crystal	symmetry	theory	bulk modulus [GPa]	experiment
Ga3Al2AsSb4	Imm2	PBEsol	55	-
yttrium lutetium sulfide (YLuS3)	R32	MACE-MPA-0 (machine-learned potential)	69	-
lithium calcium magnesium silicide (Li4CaMgSi2)	R3m	PET-OMat-S (machine-learned potential)	31	-
Nb3SbO10	Cm	SevenNet-0 (machine-learned potential)	90	-
Cd2In2AlGaO8	R3m	PBEsol	159	-
zirconium nitride (Zr3N4)	I-43d	PBEsol	113	Zr3N4 (cubic (c-Zr3N4), I-43d): bulk modulus = 219 GPa
Ti2Pt2GeSi	R3m	PBEsol	174	-
SnSi2CGe2	Imm2	PET-OMat-S (machine-learned potential)	84	-